{"compound": "LuScSi2O7", "space_group": "No. 5", "system": "C2 order with 100% unlike pairs", "method": "SevenNet-0 (machine-learned potential)", "volume [Å^3/atom]": 12.2}